Formula	Space group	Theory	Result
Sc3RhO6	R-3	HSE06	calculated minimum vertical gap between the valence and conduction bands 3.85 eV; calculated electronic band gap E<sub>g</sub> with SOC included 3.84 eV
rhombohedral B2 Ge1 O6 V1	R-3, #148	r²SCAN+U	hole eff. mass (ab plane) 15 mₑ
cubic Cd1 F6 Ni1 Tl2	Fm-3m, #225	HSE06	max abs(m) in Ni atomic spheres 1.76 μ_B
tetragonal Cu1 Ru1 Sn4	I4/mcm, #140	r2SCAN	first-neighbor distance r(Ru–Cu) 2.76 Å; first-neighbor distance r(Ru–Sn) 2.79 Å